PBEsol gives a neutral vacant W site (Va_W) (next to 2 Ti and 12 W) in Ti3W5 [#12] (titanium-rich, 24 atoms/cell) a formation energy of 4.34 eV.